DFT results

Q: What does rev-vdW-DF2 give for WMo$_3$Se$_8$ in Cm?
A: The density is 7.431 g/cm³, the mean distance to the nearest neighbour is 2.540 Å, the lattice constant a is 13.15 Å, the lattice constant b is 3.307 Å, the lattice constant c is 11.46 Å and the β of the conventional cell is 98.35 °.

Task: estimate the r²SCAN result for W$_2$Mo$_8$AlNi in P-1.
Answer: density 11.08 g/cm³, mean distance to the nearest neighbour 2.670 Å, lattice constant a 5.130 Å, lattice constant b 6.310 Å, lattice constant c 6.803 Å and mean distance from Al to its 14 nearest neighbours 2.887 Å

Q: What does GGA-PBEsol give for Co$_4$PdPt$_5$Ni$_2$ in P1?
A: The density is 15.29 g/cm³, the mean distance to the nearest neighbour is 2.515 Å, the lattice constant a is 5.303 Å, the lattice constant b is 5.308 Å, the lattice constant c is 6.881 Å and the mean distance from Pd to its 12 nearest neighbours is 2.666 Å.

Q: What does r²SCAN give for Ba$_3$Mg$_5$ZnSb$_6$ in P31m?
A: The density is 4.603 g/cm³, the mean distance to the nearest neighbour is 2.978 Å, the lattice constant a is 8.233 Å, the lattice constant c is 8.171 Å, the mean distance from Zn to its 4 nearest neighbours is 2.816 Å and the mean distance from Mg to its 4 nearest neighbours is 2.888 Å.